Calculated properties

Na2TaH6 [P-62m] by r²SCAN => electrical resistivity at 300 K 66.0 μΩ·cm
Ti6Be2BC6 [R-3m] by r²SCAN => electrical resistivity at 300 K 18.8 μΩ·cm
fluorite-type platinum dialuminide by r²SCAN => electrical resistivity at 300 K 6.9 μΩ·cm
ScMg₈N₂ [P3̄m1] by r²SCAN => electrical resistivity at 300 K 10.4 μΩ·cm
rock-salt ScBi [Fm-3m] by PBEsol => electrical resistivity at 300 K 17.9 μΩ·cm
Ir₃Sn₂Bi [P6̄2m] by r²SCAN => electrical resistivity at 300 K 11.6 μΩ·cm
Dy₅Ga₂Sn₉ [Immm] by r²SCAN => electrical resistivity at 300 K 36.5 μΩ·cm
Hf₂Si₃ [Pmmn] by r²SCAN => electrical resistivity at 300 K 20.7 μΩ·cm
K₂NaAu₂ [P4₂/mnm] by r²SCAN => electrical resistivity at 300 K 47.0 μΩ·cm
Sc₃ZnAl₇Ge [Cmcm] by r²SCAN => electrical resistivity at 300 K 22.4 μΩ·cm
Zr₂NbBeB₅ [P3m1] by r²SCAN => electrical resistivity at 300 K 8.9 μΩ·cm
CaRh₃Ga₂ [P6/mmm] by PBEsol => electrical resistivity at 300 K 23.8 μΩ·cm
LiN₂ [R3̄m] by r²SCAN => electrical resistivity at 300 K 29.4 μΩ·cm
Mg3Zr9C2N10 [P-3m1] by r²SCAN => electrical resistivity at 300 K 19.2 μΩ·cm
FeRu₃Si₄ [R3̄m] by r²SCAN => electrical resistivity at 300 K 5.3 μΩ·cm
PdPtHg₂ [I4/mmm] by r²SCAN => electrical resistivity at 300 K 4.2 μΩ·cm
Sc₄AsSe₃ [I4/mmm] by PBEsol => electrical resistivity at 300 K 26.6 μΩ·cm
VOs₃B₈ [P6₃/mmc] by r²SCAN => electrical resistivity at 300 K 11.5 μΩ·cm
MgCuGe [P4/nmm] by r²SCAN => electrical resistivity at 300 K 8.9 μΩ·cm
Mg10N [P-3m1] by r²SCAN => electrical resistivity at 300 K 9.1 μΩ·cm
SrB₃C₃ [Pm3̄n] by r²SCAN => electrical resistivity at 300 K 49.2 μΩ·cm
ErHg2Cd [Fm-3m] by r²SCAN => electrical resistivity at 300 K 12.2 μΩ·cm
YbNiSi₂ [Cmcm] by r²SCAN => electrical resistivity at 300 K 21.4 μΩ·cm
LaInTe [P4/nmm] by r²SCAN => electrical resistivity at 300 K 63.7 μΩ·cm
Zr3B2C2 [R-3m] by r²SCAN => electrical resistivity at 300 K 13.3 μΩ·cm
ScTi₃B₆C [R3m] by r²SCAN => electrical resistivity at 300 K 10.8 μΩ·cm
Ti₄GeB₄N [R3̄m] by r²SCAN => electrical resistivity at 300 K 23.7 μΩ·cm
In₃GeO₆ [R3̄] by r²SCAN => electrical resistivity at 300 K 22.2 μΩ·cm
Rb₂KAg₉Au₆ [Cmmm] by r²SCAN => electrical resistivity at 300 K 14.9 μΩ·cm
AlB2-type hafnium diboride [P6/mmm] by r²SCAN => electrical resistivity at 300 K 5.1 μΩ·cm [experiment: resistivity 10 μΩ cm]
Ti2Be2C3 [R-3m] by r²SCAN => electrical resistivity at 300 K 13.6 μΩ·cm
La₆Ir₃O [Cmc2₁] by r²SCAN => electrical resistivity at 300 K 238.8 μΩ·cm